{"formula": "MgCo4Sn6", "sg": "I-42m", "case": "(001) surface, 4.7 Å film", "xc": "DFT (LDA)", "remark": "doubtful: it includes the strain energy of another functional's geometry", "surface energy [J/m2]": 1.53}
{"formula": "MoInO4", "sg": "Cmmm", "case": "(010) surface, 6.8 Å film", "xc": "DFT-PBEsol", "remark": "doubtful: the cell isn't fully relaxed", "surface energy [J/m2]": 0.52}
{"formula": "ThCs2I6(10-10)", "sg": "P-3m1", "case": "slab thickness = 14.5 Å", "xc": "SOGGA", "remark": "doubtful: it includes the strain energy of another functional's geometry", "surface energy [J/m2]": 0.06}
{"formula": "VO2", "sg": "Cmcm", "case": "(110) surface, 14.0 Å film", "xc": "hybrid DFT (HSE06)", "remark": "doubtful: it includes the strain energy of another functional's geometry", "surface energy [J/m2]": 1.15}
{"formula": "Ga2Ni2Ca(100)", "sg": "I4/mmm", "case": "slab thickness = 4.1 Å", "xc": "hybrid DFT (HSE06)", "remark": "doubtful: it includes the strain energy of another functional's geometry", "surface energy [J/m2]": 1.11}
{"formula": "AlCdSbS(11-20)", "sg": "R3m", "case": "slab thickness = 8.5 Å", "xc": "DFT-PBEsol", "surface energy [J/m2]": 0.45}
{"formula": "Zr2Ge(101)", "sg": "I4/mcm", "case": "slab thickness = 10.4 Å", "xc": "MS-B86bl", "remark": "doubtful: it includes the strain energy of another functional's geometry", "surface energy [J/m2]": 1.90}
{"formula": "CuAuSr2(010)", "sg": "P2_1/m", "case": "slab thickness = 8.9 Å", "xc": "DFT-PBEsol", "surface energy [J/m2]": 0.68}
{"formula": "NaCl-type CeO(110)", "case": "slab thickness = 12.2 Å", "xc": "SevenNet-l3i5 (machine-learned potential)", "surface energy [J/m2]": 1.30}
{"formula": "TiAuZn2", "sg": "F-43m", "case": "(110) surface, 6.6 Å film", "xc": "PET-OMat-S (machine-learned potential)", "surface energy [J/m2]": 1.16}
{"formula": "Mn2YPN(100)", "sg": "Cmcm", "case": "slab thickness = 5.4 Å", "xc": "DFT (r2SCAN)", "surface energy [J/m2]": 1.81}
{"formula": "AlCr5(101)", "sg": "P4/mmm", "case": "slab thickness = 5.5 Å", "xc": "DFT-PBEsol", "remark": "doubtful", "surface energy [J/m2]": 3.21}